Computed values

transition-state theory on ωB97M-V//r2SCAN+rVV10 run on OH-covered m-HfO2(-111) (terminal hydroxyls: 2.3 nm⁻², bridging hydroxyls: 2.3 nm⁻²), reaction O-[C3H9Si]* + HfCl4 → O-HfCl3* + [C3H9Si]Cl at a full inhibitor layer of (dimethylamino)trimethylsilane (bound by SiMe3(NMe2) + H* → SiC3H9* + C2H7N; 3.1 per nm²), 1.31 nm² periodic slab, gas held at 10 Pa (remark: not checked against measurements; a higher saddle may lie on the way; with estimated vibrations) finished: activation energy of the reaction from the adsorbed state, from the local Arrhenius slope at 250 °C = 2.29 eV, decadic logarithm of the rate coefficient in s⁻¹ for reaction out of the adsorbed state at 250 °C = -10.9, log10 of the reactive uptake coefficient at 250 °C = -24.6